{"formula": "Ti3Ta2NbRu6", "sg": "I4/mmm", "case": "neutral Nb-on-Ti antisite (NbTi) (site 1 of 2), 24-atom supercell, referenced to the pure elements", "xc": "GGA-PBEsol", "ΔE_f [eV]": 1.34}
{"formula": "Sc5AsTe5", "sg": "C2/m", "case": "neutral Te vacancy (site 3 of 3), 33-atom cell, from the pure elements", "xc": "SevenNet-l3i5 (machine-learned potential)", "ΔE_f [eV]": 2.88}
{"formula": "K3BiAs6Se12", "sg": "P-3", "case": "neutral As vacancy (VAs), 44-atom supercell, referenced to the pure elements", "xc": "optB88-vdW", "remark": "doubtful: it includes the strain energy of another functional's geometry", "ΔE_f [eV]": 1.56}
{"formula": "HMnNiO3", "sg": "Cmc2_1", "case": "neutral Li interstitial defect (Li_i), 24-atom supercell, referenced to the pure elements", "xc": "r2SCAN+rVV10", "ΔE_f [eV]": -0.28}
{"formula": "YAg9Bi2", "sg": "P-1", "case": "neutral Ag-on-Bi antisite, 36-atom cell, from the pure elements", "xc": "vdW-DF2", "remark": "doubtful: it includes the strain energy of another functional's geometry", "ΔE_f [eV]": -0.55}
{"formula": "MnAt2", "sg": "C2/m", "case": "neutral Li interstitial defect (Li_i), 36-atom cell, At-rich growth conditions", "xc": "optB88-vdW", "remark": "doubtful: it includes the strain energy of another functional's geometry", "ΔE_f [eV]": -0.73}
{"formula": "Mg6CuGaO8", "sg": "P4/mmm", "case": "neutral Cu-on-Mg antisite (CuMg) (site 1 of 3), 32-atom supercell, referenced to the pure elements", "xc": "PET-MAD-S 1.6 (machine-learned potential)", "ΔE_f [eV]": 4.37}
{"formula": "AlBN2", "sg": "P3m1", "case": "neutral N vacancy (VN) (next to 1 B), 36-atom supercell, referenced to the pure elements", "xc": "SevenNet-l3i5 (machine-learned potential)", "ΔE_f [eV]": 4.25}
{"formula": "PtPdIn", "sg": "C2/m", "case": "neutral Pt-on-Pd antisite (PtPd), 36-atom supercell, referenced to the pure elements", "xc": "PET-OMAD-S (machine-learned potential)", "ΔE_f [eV]": 0.23}
{"formula": "BaAuIn3", "sg": "I4mm", "case": "neutral Au interstitial (Au_i), 25-atom supercell, referenced to the pure elements", "xc": "r2SCAN+SOC", "remark": "doubtful: it includes the strain energy of another functional's geometry", "ΔE_f [eV]": 0.67}
{"formula": "HfZr2TaSe8", "sg": "P2/m", "case": "neutral Zr vacancy (VZr) (site 2 of 2), 24-atom supercell, referenced to the pure elements", "xc": "optB88-vdW", "remark": "doubtful: it includes the strain energy of another functional's geometry", "ΔE_f [eV]": 6.73}
{"formula": "lithium metasilicate", "sg": "Cmc2_1", "case": "neutral H interstitial defect (H_i), 36-atom supercell, referenced to the pure elements", "xc": "MACE-MPA-0 (machine-learned potential)", "ΔE_f [eV]": 0.89}
{"formula": "In2AlP3", "sg": "P2_1", "case": "neutral Al vacancy (VAl), 24-atom supercell, referenced to the pure elements", "xc": "GGA-PBEsol", "ΔE_f [eV]": 3.98}
{"formula": "Zr3TaC2N2", "sg": "R-3m", "case": "neutral N vacancy (VN), 32-atom supercell, referenced to the pure elements", "xc": "r2SCAN+SOC", "ΔE_f [eV]": 3.38}
{"formula": "Fr2PdH6", "sg": "Fm-3m", "case": "neutral H vacancy (VH), 36-atom supercell, referenced to the pure elements", "xc": "r²SCAN", "ΔE_f [eV]": 0.90}
{"formula": "La6IrCoPt2", "sg": "R3", "case": "neutral Pt interstitial (Pt_i), 30-atom supercell, referenced to the pure elements", "xc": "HSE", "remark": "doubtful: it includes the strain energy of another functional's geometry", "ΔE_f [eV]": -1.96}
{"formula": "Sr2MgIr4Ge3", "sg": "P-4m2", "case": "neutral Ir vacancy (VIr) (site 1 of 3), 30-atom supercell, referenced to the pure elements", "xc": "PET-OMAD-S (machine-learned potential)", "ΔE_f [eV]": 1.46}
{"formula": "TiMoCN", "sg": "P6_3mc", "case": "neutral N vacancy (VN), 32-atom supercell, referenced to the pure elements", "xc": "GGA-PBEsol", "ΔE_f [eV]": 2.53}
{"formula": "Sr3Pd3Si", "sg": "P-1", "case": "neutral Si interstitial (Si_i), 28-atom supercell, referenced to the pure elements", "xc": "HSE", "remark": "doubtful: it includes the strain energy of another functional's geometry", "ΔE_f [eV]": 0.61}
{"formula": "Ti4NbCN4", "sg": "R3m", "case": "neutral N vacancy (VN) (site 1 of 4), 40-atom supercell, referenced to the pure elements", "xc": "r²SCAN", "remark": "doubtful", "ΔE_f [eV]": 2.99}
{"formula": "KSO4", "sg": "P-1", "case": "neutral K vacancy (VK), 24-atom supercell, referenced to the pure elements", "xc": "SevenNet-l3i5 (machine-learned potential)", "ΔE_f [eV]": 4.90}
{"formula": "CuSnBi", "sg": "F-43m", "case": "neutral Bi-on-Sn antisite (BiSn), 24-atom supercell, referenced to the pure elements", "xc": "PET-OMAD-S (machine-learned potential)", "ΔE_f [eV]": 0.19}
{"formula": "Pd3Au", "sg": "I4/mmm", "case": "neutral Au-on-Pd antisite (site 2 of 2), 32-atom cell, Au-rich", "xc": "GGA-PBEsol", "ΔE_f [eV]": -0.18}
{"formula": "Sc4AgAl3", "sg": "Pmmm", "case": "neutral Sc-on-Al antisite (ScAl) (site 1 of 2), 32-atom supercell, referenced to the pure elements", "xc": "rMS-RPBEl", "remark": "doubtful: it includes the strain energy of another functional's geometry", "ΔE_f [eV]": 1.11}
{"formula": "Mo9NiSi6", "sg": "C2", "case": "neutral Si vacancy (VSi) (next to 9 Mo and 1 Ni), 32-atom supercell, referenced to the pure elements", "xc": "r²SCAN", "ΔE_f [eV]": 3.12}
{"formula": "In6N5As", "sg": "Cm", "case": "neutral N vacancy (VN) (site 3 of 3), 36-atom supercell, referenced to the pure elements", "xc": "GGA-PBEsol", "ΔE_f [eV]": 0.78}
{"formula": "CoPtNi6", "sg": "P-6m2", "case": "neutral H interstitial defect (H_i), 24-atom supercell, referenced to the pure elements", "xc": "rev-vdW-DF2", "remark": "doubtful: it includes the strain energy of another functional's geometry", "ΔE_f [eV]": 0.11}
{"formula": "Zn4S3Te", "sg": "Cm", "case": "neutral Te vacancy (VTe) (site 1 of 2), 32-atom supercell, referenced to the pure elements", "xc": "r2SCAN+D3(BJ)-ATM", "ΔE_f [eV]": 2.92}
{"formula": "Ta3NbO10", "sg": "P1", "case": "neutral O vacancy (VO) (site 1 of 10), 28-atom supercell, referenced to the pure elements", "xc": "HSE", "ΔE_f [eV]": 6.41}
{"formula": "IrPt2Ni3Al6", "sg": "P4mm", "case": "neutral Ir-on-Ni antisite (IrNi) (next to 8 Al), 48-atom supercell, referenced to the pure elements", "xc": "rev-vdW-DF2", "remark": "doubtful: it includes the strain energy of another functional's geometry", "ΔE_f [eV]": -0.48}
{"formula": "HfSnO4", "sg": "I-4m2", "case": "neutral Hf vacancy (VHf), 30-atom supercell, referenced to the pure elements", "xc": "r²SCAN", "ΔE_f [eV]": 19.19}
{"formula": "Hf2Zr2TiN5", "sg": "I4mm", "case": "neutral Hf vacancy (VHf) (site 1 of 2), 50-atom supercell, referenced to the pure elements", "xc": "r²SCAN", "ΔE_f [eV]": 1.59}